1. Ga3AlSb2As2 (P3m1): PET-OMat-S (machine-learned potential) shear modulus (Hill average) 30.36 GPa, Young's modulus (Hill average) 75.69 GPa, elastic constant C11 92.52 GPa, elastic constant C12 33.10 GPa, elastic constant C13 21.00 GPa, elastic constant C33 113.1 GPa
2. SrPbCl<sub>4</sub> (R-3m, #166): PBE shear modulus (Hill average) 12.07 GPa, Young's modulus (Hill average) 32.51 GPa, elastic constant C11 50.56 GPa, elastic constant C12 25.09 GPa, elastic constant C13 30.24 GPa
3. Ga2PSb (P-4m2): PET-OMAD-S (machine-learned potential) shear modulus (Hill average) 34.17 GPa, Young's modulus (Hill average) 86.40 GPa, elastic constant C11 115.8 GPa, elastic constant C12 21.92 GPa, elastic constant C13 45.73 GPa, elastic constant C33 91.72 GPa
4. SiSn (P63mc): r²SCAN+D3(BJ)-ATM shear modulus (Hill average) 42.37 GPa, Young's modulus (Hill average) 104.4 GPa, energy relative to the Pmm2 structure -3.45 meV/atom, Poisson's ratio (Hill average) 0.232, Vickers hardness (empirical estimate) 6.398 GPa
5. Mg<sub>3</sub>SeTe<sub>2</sub> (C222, #21): PET-OMat-S (machine-learned potential) shear modulus (Hill average) 16.50 GPa, Young's modulus (Hill average) 43.77 GPa, Poisson's ratio (Hill average) 0.326, longitudinal speed of sound in a polycrystal 3.995 km/s, transverse speed of sound in a polycrystal 2.030 km/s, elastic Debye temperature 222.7 K
6. Cs<sub>2</sub>AgInBr<sub>3</sub>Cl<sub>3</sub> (Cmcm, #63): PET-OMAD-S (machine-learned potential) shear modulus (Hill average) 11.53 GPa, Young's modulus (Hill average) 30.22 GPa, highest zone-centre vibration of the computed cell 248.7 cm⁻¹, energy relative to the Fmm2 order 14.88 meV/atom, Poisson's ratio (Hill average) 0.311, longitudinal speed of sound in a polycrystal 3.037 km/s
7. wurtzite AlSb: PET-OMAD-S (machine-learned potential) shear modulus (Hill average) 26.80 GPa, Young's modulus (Hill average) 68.67 GPa, energy relative to the I-4m2 structure -159.8 meV/atom; vs experimental value: AlSb (zincblende, F-43m): shear modulus 31.1 GPa (isotropic polycrystal average), Young's modulus 79.4 GPa (isotropic polycrystal average)
8. Cd<sub>5</sub>HgTe<sub>6</sub> (P3m1, #156): PET-OMat-S (machine-learned potential) shear modulus (Hill average) 12.74 GPa, Young's modulus (Hill average) 33.95 GPa, elastic constant C11 54.91 GPa, elastic constant C12 25.29 GPa, elastic constant C13 21.57 GPa, elastic constant C33 57.89 GPa